tetragonal Nb4Ta4W (I4/mmm) by Eliashberg theory (on r2SCAN's linear response, with PBEsol's spin-orbit correction) -> ξ_clean 43 nm, electron–phonon coupling constant times mean square phonon energy (r2SCAN, including any spin–orbit correction) 241 meV², r2SCAN logarithmically averaged phonon energy ħω_log, with the spin-orbit coupling correction if any 13.6 meV
orthorhombic C3Ta2Zr (Immm) by Eliashberg theory (on r2SCAN's linear response, with PBEsol's spin-orbit correction) -> ξ_clean 99 nm, electron–phonon coupling constant times mean square phonon energy (r2SCAN, including any spin–orbit correction) 1224 meV², r2SCAN logarithmically averaged phonon energy ħω_log, with the spin-orbit coupling correction if any 24.4 meV
monoclinic C3Hf8N2 (C2/m) by r²SCAN -> ξ_clean 3635 nm, λ_L (clean limit, r2SCAN) 75 nm, λ_ep⟨(ħω)²⟩ with the r²SCAN functional 409 meV², ω_log (r2SCAN) 21.5 meV